Formula	Symmetry	System	Theory	Remark	Theoretical Eg [eV]	experiment
GaMgPd	I4mm	-	r2SCAN	-	0.00	-
Al2C2Sr	P-3m1	+1% biaxial strain parallel to (0001)	TASK	-	1.10	-
sulfuryl chloride	Fdd2	at 2 GPa	HSE06+D3	doubtful: it relaxed to a cell whose proportions differ from the given one's by over 8%	5.89	-
PbZnSeTe	Cc	on the lattice of CdZnSeTe	TPSSh	-	0.90	-
AuCsS	Cmcm	-	HSE06	-	2.78	-
CoGe2NiSi2	R3m	-	PBEsol	-	0.00	-
Cu5SnSb	P4/mmm	-	HSE06	doubtful: it relaxed to a cell whose proportions differ from the given one's by over 8%	0.00	-
Ag2Au3	I4/mmm	-	HSE06	-	0.00	-
CaO4Ru	I41/a	-	PBEsol+SOC	doubtful: the gap is so narrow that the bands may be crossed or inverted	0.07	-
InO4ScSr	Cmc21	-	BLYP	-	3.37	-
lithium antimonide	Pm-3n	-	r2SCAN	-	0.85	Li3Sb (α, Na3As type, P63/mmc): band gap 1.0 eV (thermal gap, approximate)
AsGaSe4	P-42c	-	TPSSh	-	1.99	-
L12 NbRu3	-	uniaxial ε_[001] = +2%, ε⊥ = 0	HSE06	-	0.00	unstrained NbRu3 (phase not stated): band gap 0 eV (a metal, no gap)
Ge4SSe4Sn	R3m	uniaxial ε_[1-100] = +2.25%, ε⊥ = 0	HSE06	-	0.59	-
AlGaIn2Se6	P1	-	HSE06	-	1.97	-
CoFe2Ni2Pt	P4mm	(110) in-plane biaxial strain of -2.4%, no out-of-plane cell relaxation	PBEsol	-	0.00	-